Computed values

Calculations on Zr6GeSb2 (P-6) with r2SCAN-L (remark: doubtful: it includes the strain energy of another functional's geometry) yield an energy relative to the P-62m order with 50% unlike pairs of 73.67 meV/atom.